Calculated properties

| Compound | System | Theory | Remark | Reaction energy of formation from gaseous H$_{2}$ [eV] | Shift in adsorption energy vs. the clean surface (positive if weaker) [eV] |
|---|---|---|---|---|---|
| atomic H on SiCl-precovered Mo(321) (5.4 SiCl/nm²) | 1.11 nm² of surface per periodic cell | r2SCAN+rVV10//rev-vdW-DF2 | the same calculation in rev-vdW-DF2 missed its lab check on clean surfaces; an adsorbed state may be short-lived; the layer is metastable | -0.75 | 0.15 |